{"formula": "In2AlN3", "sg": "Cmc21", "xc": "r²SCANh", "calculated minimum direct energy gap [eV]": 2.02, "calculated fundamental gap including spin–orbit effects [eV]": 2.02, "crystal density [g/cc]": 6.13, "energy above the convex hull of competing phases [meV/atom]": 11}